DFT results

L10 NiFe by MS-B86bl (remark: doubtful: it includes the strain energy of another functional's geometry) → relative energy E_rel (reference: P42/mmc structure) -19.65 meV atom⁻¹